Calculated properties

Q: What does DFT-LDA give for Cu2Co (110) [P2/m] (film 8.5 angstroms in thickness) (remark: doubtful: it includes the strain energy of another functional's geometry)?
A: The surface energy is 2.92 J/m².